Simulation summary

ZnCl adsorbed on W(110) by r²SCAN+rVV10//rev-vdW-DF2 (remark: the same calculation in rev-vdW-DF2 missed its lab check) -> formation energy (against Zn(s), HCl(g) and H2(g)) -1.90 eV
Si(ads) on Mo(111) by rev-vdW-DF2 (remark: this method missed its lab check) -> formation energy (against SiH4(g) and H2(g)) -1.89 eV